First-principles data

With DFT-PBEsol, we obtain for HfNi2 (Fd-3m) (on the lattice of HfW2) a net magnetic moment of 0.00 μB per atom.